Formula & Symmetry & Case & Theory & Remark & Result \\
\hline
(0001)-oriented α-Al2O3 with a hydroxylated surface (15.3 bridging OH sites/nm²) & - & loss peak (mostly the O-H stretch of OH bonded to two Al; the lower in wavenumber of 2 such) in the infrared difference spectrum (after less before, reacting groups only, field normal to the surface, 20 cm-1 line width) of the step O-H* + MoCl5 → O-MoCl4* + HCl, 1.4 nm² supercell & r2SCAN+rVV10 & not checked against measurements; the product may have lower forms & per-cell reduction in infrared intensity IIR, from peak height as a single-line equivalent 7.2 km/mol \\
fully lithiated graphite (LiC6) & - & - & r²SCAN & not checked against measurements & areal ballistic conductance for transport normal to the (0001) plane 0.313 ×10¹⁵ S/m²; areal ballistic conductance for transport normal to the (10-10) plane 0.712 ×10¹⁵ S/m²; areal ballistic conductance for transport normal to the (11-20) plane 0.705 ×10¹⁵ S/m²; areal ballistic conductance for transport normal to the (10-11) plane 0.543 ×10¹⁵ S/m²; ⟨G/A⟩ in the ballistic limit, averaged over all plane normals 0.594 ×10¹⁵ S/m² \\
zincblende aluminum monophosphide & F-43m & nitrogen interstitial & DD-RSH-CAM & a lower state may be missing; this method missed its lab check on levels & photoluminescence linewidth at room temperature for recombination of a valence-band hole with the defect in charge state -1 0.49 eV \\
the gas-phase addition RuO4 + CH3OH → RuO3(CH3O)(OH) & - & - & PW6B95-D3(BJ)//ωB97X-D3(BJ) & not checked against measurements; a species has a lower, rearranged form & reaction enthalpy ΔHr (298 K) 83.4 kJ mol⁻¹ \\
orthorhombic nickel monosilicide & Pnma & sulfur interstitial migration, S on the Ni site with that atom kicked out in the ground state, along the fastest diffusion direction, [010], H2S and H2 at 1 bar each, assuming a dilute solution and no compound formation & RPBE + harmonic transition-state theory on rescaled r2SCAN geometries and vibrations & not checked against measurements; the small cell strains the saddle, raising its energy; the barrier within one plane is at rougher settings; one saddle of the network is mostly a move of host atoms, with an assumed prefactor; an unconverged hop may be higher; a lower path may have been missed & log₁₀[Φ/(atoms m⁻¹ s⁻¹)] at 100 °C -46.4; log₁₀[Φ/(atoms m⁻¹ s⁻¹)] at 400 °C -17.2; log₁₀[Φ/(atoms m⁻¹ s⁻¹)] at 800 °C -3.5 \\
a-InGaZnO (In:Ga:Zn = 2:3:1) & - & Zn atom (bonded to 4 O at 1.96 to 1.99 Å), undefected host, quenched structure no. 2 & HSE06 on r2SCAN geometries & such values missed their lab check; a learned potential made the glass & electric quadrupole interaction constant C_Q(⁶⁷Zn) -20.2 MHz \\
hexagonal tantalum(III) nitride & P-6m2 & freestanding 0.72 nm (0001) film, 5-atomic-layer slab, Ta termination on both surfaces, ordered Cl overlayer adsorbed on the upper one at a coverage of 6.7 atoms/nm² & RPBE on rescaled r2SCAN geometries & a slightly lower magnetic state may exist & N(EF) per atom of the conductor 0.404 states/(eV atom) \\
Al at the fcc Cu Σ17(410)[001] symmetric tilt grain boundary & - & solute concentration at the boundary of 1 atom/0.79 nm² & PBEsol & the same calculation in r2SCAN missed its lab check & solute segregation energy to the lowest-energy site from a substitutional site in bulk Cu (negative if bound) -0.23 eV \\
RuCp2 adsorbed on bare anatase TiO2(101) & - & coverage 0.86 per nm², intact & r2SCAN+rVV10 & - & Bader charge on the adsorbate (net, positive for electron loss) 0.05 e; adsorption-induced vacuum level shift -0.48 eV \\
reaction Si3H8* → SiH3SiH2* + SiH3* on Si-terminated MnP-type RhSi(011) (axes b < a < c) & - & - & RPBE//rev-vdW-DF2 & it probably has a faster way to split; only an estimate, as no saddle converged; the reactant is unbound in this method, so this means little & activation energy (Ea) relative to the adsorbed reactant state 0.77 eV \\
a-InGaZnO (In:Ga:Zn = 1:2:1) & - & Ga atom (bonded to 4 O at 1.83 to 1.88 Å) (the lower in coupling of 2 such), undefected host, quenched structure no. 4 & r²SCAN & such values missed their lab check; a learned potential made the glass & ⁷¹Ga quadrupole coupling C_Q (eQV_zz/h) 11.5 MHz; EFG asymmetry parameter η 0.58 \\
helium–fluorine neutral-atom pair in isolation & - & head-on approach along the lowest potential curve found, at the stated c.m. energy & scalar-relativistic PBE0 & not checked against measurements & minimum interatomic separation R_min in a collision at 1000 eV 0.1308 Å; minimum interatomic separation R_min in a collision at 3000 eV 0.0605 Å \\
amorphous-phase InGaZnO4 & - & In atom (bonded to 5 O; 3.80 Å from the defect) at interstitial H (charge -1; as H on metal; nearest metals Zn at 1.7 Å, Ga at 1.7 Å, Ga at 3.1 Å, In at 3.4 Å and In at 3.4 Å) & LAK on r2SCAN geometries & such values missed their lab check, which had only other elements; a learned potential made the glass; usually not the lowest form at this charge; includes a lasting rearrangement of the glass & ¹¹⁵In C_Q -151 MHz \\
monoclinic hafnium dioxide & P21/c & magnesium at the hafnium position, spin state with total moment 2 μB for defect charge +2 and 1 μB for defect charge +1 & HISS & the same atoms are lower as another defect; the host itself traps this carrier about as well; this method missed its lab check & trap level Et − Ev (+2/+1) 0.65 eV; trap depth Ec − Et (+2/+1) 5.93 eV \\
gas-phase reaction WCl5 + Si(CH3)(OSiH3)3 → W(CH3)Cl4 + SiCl(OSiH3)3 & - & second reactant: a molecular model of a methyl; surface modeled: a low-k organosilicate & transition-state theory with Eckart tunneling on ωB97M-V//ωB97X-D3(BJ) & not checked against measurements; strong spin-orbit coupling is left out & high-pressure-limit log₁₀(reaction efficiency per collision) at 100 °C -26.8; high-pressure-limit log₁₀(reaction efficiency per collision) at 200 °C -22.6; high-pressure-limit log₁₀(reaction efficiency per collision) at 300 °C -19.8; high-pressure-limit log₁₀(reaction efficiency per collision) at 400 °C -17.9 \\
ZrO2 with the monoclinic P21/c structure and dual cation substitution by Ga (3.12%) and Nb (3.12%) & - & relaxed lattice parameters and positions (zero stress), one Zr30GaNbO64 SQS, no configurational averaging & LDA & not checked against measurements & relative energy with respect to the ferroelectric Pca2_1 phase -39.5 meV per formula unit \\
α-cristobalite SiO2(101) with 4.9 NH2 per nm² and adsorbed HCl & - & not dissociated, surface concentration 0.61E14 cm-2 & rev-vdW-DF2//r2SCAN+rVV10 & not checked against measurements; the surface is metastable, as it has a lower form; at best metastable, as a reacted form is lower in r2SCAN+rVV10 & adsorption energy (negative if bound) -0.41 eV \\
amorphous Ga-Zn-O with Ga:Zn = 5:1 & - & O vacancy (charge +1; the missing O was bonded to 3 Ga; nearest metals Ga at 1.6 Å, Ga at 2.3 Å, Ga at 2.5 Å, Ga at 2.9 Å and Ga at 3.3 Å) & r²SCAN & not checked against measurements; a learned potential made the glass; it may ionize in a larger cell; this form is never the stable one in HSE06 & standard deviation of the full EPR spectrum due to In, Ga and H hyperfine splittings 116.9 mT; standard deviation of the full EPR spectrum due to In, Ga and H hyperfine splittings excluding the largest-contributing nucleus 8.8 mT; unpaired-spin participation ratio relative to the cell size (about 170 atoms) 0.027 \\
orthorhombic hafnium monosilicide & Pnma & nitrogen interstitial & r2SCAN + defect scattering theory & not checked against measurements; only the initial slope, as a whole at.% may add far less; spin-orbit coupling would change it & orientationally averaged specific residual resistivity (dilute limit) 71.6 μΩ cm per at.%; residual resistivity increase per at.% of defects along [100], dilute limit 71.0 μΩ cm per at.%; b-axis residual resistivity per atomic percent in the dilute limit 64.4 μΩ cm per at.%; c-axis residual resistivity per atomic percent in the dilute limit 79.4 μΩ cm per at.% \\
uncovered (0001) face of ruthenium & - & band of the symmetric N-H stretch of NH2 bonded to N and Ru (one mode per cell) at the reacting site after the step N2H4 → NHNH2* + H* (N2H4 dissociates at a bond to H), 1.0 nm² supercell & rev-vdW-DF2 & not checked against measurements; the product may have lower forms & per-cell infrared absorption intensity for light polarized normal to the surface 1.0 km/mol \\
an isolated pair of neutral He and Be atoms & - & lowest electronic state found, relative to the separate atoms & scalar-relativistic LDA & not checked against measurements & interatomic potential energy U(r) at r = 0.25 Å 180.3 eV; interatomic potential energy U(r) at r = 0.3 Å 130.5 eV; interatomic potential energy U(r) at r = 0.35 Å 96.61 eV; interatomic potential energy U(r) at r = 0.4 Å 72.40 eV; interatomic potential energy U(r) at r = 0.45 Å 54.70 eV; interatomic potential energy U(r) at r = 0.5 Å 41.60 eV \\
zincblende carborundum & - & tungsten at the silicon position & r2SCAN with HSE06 band edges & - & zero-phonon line (ZPL) for hole capture at q = +1 1.28 eV; Franck-Condon shift dFC for capture of a hole by a center of charge +1 0.27 eV; ⟨ħω⟩ (h⁺ capture, initial q = +1) 93 meV; Huang–Rhys factor (lower bound) for hole capture in the +1 charge state 2.8; classical activation barrier to radiationless hole capture at a centre of charge +1 0.97 eV; photoluminescence linewidth at room temperature for recombination of a valence-band hole with the defect in charge state +1 0.38 eV \\
O diffusion along the Σ3 (111)[1-10] symmetric tilt grain boundary in fcc Rh & - & - & PBEsol & the same calculation in r2SCAN missed its lab check & ΔE_sub of O relative to the most stable O state there 0.21 eV; energy of O in the interstitial position above its ground-state configuration there 0.00 eV \\
amorphous-phase In2O3 & - & O atom (bonded to 3 In; 2.54 Å from the defect) at an O vacancy holding two H (charge +2; as one H on metal and a hydroxyl; the missing O was bonded to 4 In; nearest metals In at 2.1 Å, In at 2.5 Å, In at 2.8 Å, In at 2.9 Å and In at 3.5 Å) & LAK on r2SCAN geometries & such values missed their lab check; a learned potential made the glass & oxygen-17 quadrupolar coupling C_Q 3.61 MHz \\